First-principles data

Task: estimate the r2SCAN+rVV10 result for P42/nmc-phase ZrO2 with 3.12% Ga and 3.12% Sc cation substitution, compensated by vacancies on 1.56% of the O sites (no applied stress, one SQS realization with cell contents Zr30GaScO63) (remark: not checked against measurements).
Answer: mean optical dielectric constant 5.05